Computed values

- ordered LiTa0.5Nb0.5OsSi (P-4m2, tetragonal): r²SCAN electron effective mass m* 0.33 m₀
- NaAcS2O8 (P-1, triclinic): r²SCAN Vzz(Na) 0.55 ×10²¹ V/m², electric field gradient asymmetry η at the sodium nucleus 0.82, Na quadrupolar coupling magnitude 1.38 MHz, highest NQR transition frequency for Na 0.764 MHz, Vzz(Ac) -5.33 ×10²¹ V/m², electric field gradient asymmetry η at the actinium nucleus 0.78
- cubic Laves phase Ir2Ca: r²SCAN Im ε_inter at ħω = 0.5 eV 51, Im ε_inter at ħω = 0.75 eV 46, Im ε_inter at ħω = 1 eV 36, Im ε_inter at ħω = 1.25 eV 37, Im ε_inter at ħω = 1.5 eV 67, Im ε_inter at ħω = 2 eV 36
- MoV4Hf (F-43m, cubic): r²SCAN magnetic moment 0.07 μ_B/atom
- CoSb3P6O24 (P1, triclinic): r2SCAN+U shifted to the HSE06 gap lowest photon energy with direct absorption coefficient α_dir ≥ 1 μm⁻¹ 3.53 eV, computed offset of the absorption onset above the band gap 0.05 eV, lowest photon energy with direct absorption coefficient α_dir ≥ 10 μm⁻¹ 3.99 eV, direct absorption coefficient at 589 nm 0.00 per μm, ideal solar conversion efficiency of a 0.5 micron thick PV cell without phonon-assisted absorption 1.1 %
- Ga5AgY (P4/mmm, tetragonal): r²SCAN L* (CIELAB colour) 87, a* (CIELAB colour) -1, CIELAB b* (+ yellow, − blue) 1, metric chroma C*ab 1
- Cd2La2AsPO2 (P4mm, tetragonal): HSE06 computed band gap 1.97 eV
- Zn7Rh4La3 (C2/m, monoclinic): r²SCAN N(EF) 0.45 per eV per atom